First-principles data

1. Pt7Ni4(100) surface (space group P-1), 9.1 Å thin film: r²SCAN theoretical energy gap 0.00 eV
2. LaRhGa3 (space group I4mm): GGA-PBEsol (remark: without LO-TO splitting) highest optical phonon frequency at Γ 241 cm⁻¹
3. MgRh2Zn (space group P4/mmm), neutral Rh-on-Mg antisite, 32-atom cell: optPBE-vdW density of states N(E) averaged over approximately E_F ± 0.4 eV 0.801 states/eV per atom
4. Cu2MnSbS4 (space group I-42m): r²SCAN cell length a 5.538 Å, cell parameter along the c axis 10.83 Å
5. SrPb3Ti4O12 (space group Amm2), In substituting for Pb (site 1 of 3), 1 in 6: r²SCAN energy of substitution 0.94 eV
6. KPbF2Br(100) surface (space group Cmcm), 11.9 Å thin film: HSE surface energy γ 0.27 J/m²
7. Nb4V2Mo3(11-20) surface (space group P-3m1), 4.5 Å thin film: vdW-DF-cx (remark: doubtful: it includes the strain energy of another functional's geometry) surface energy γ 2.95 J/m²
8. A15 Nb3Pt (space group Pm-3n), calcium incorporated on the platinum sublattice, 1/8 substitution: GGA-PBEsol density of states N(E) averaged over approximately E_F ± 0.4 eV 1.052 states/eV per atom